Calculated properties

Q: What does optB86b-vdW on r2SCAN geometries give for vacancy-mediated hafnium diffusion in nickel monoaluminide (NiAl) (Pm-3m) (replacing aluminum, paired with a vacancy on the Al sublattice, rich limits from elemental solids or vacancy formation energy falling to zero, secondary compounds ignored) (remark: the same calculation in r2SCAN missed its lab check; an upper bound; diffusion in real samples may be far faster)?
A: The activation energy for diffusion including vacancy formation in the nickel-rich limit is 2.35 eV and the activation energy for diffusion including vacancy formation in the aluminum-rich limit is 3.41 eV.